DFT results

| Compound | Symmetry | Case | Method | Remark | Result |
|---|---|---|---|---|---|
| CoAg3Au3In5 | P3m1, trigonal | - | DFT-r2SCAN | doubtful: the run may have ended in a false, metastable or unconverged electronic or spin state | total magnetic moment per atom 0.2 μ_B/atom |
| C3H2F6O4S2 | P21, monoclinic | at p = 2 GPa | r²SCAN+D3(BJ) | - | electron effective mass m* 3.39 m0 |
| PdNi3Au3In3 | P3m1, trigonal | biaxial ε∥ = -1.6%, (0001) plane | DFT-r2SCAN | - | strain component in the direction normal to (0001) 1.349 % |
| Ag6AsPO8 | R3 | -3% biaxial strain in the (10-10) plane | CHGNet 0.3.0 (machine-learned potential) | - | E_strained − E_unstrained 0.309 meV atom⁻¹; average in-plane stress (tensile positive) -0.421 GPa |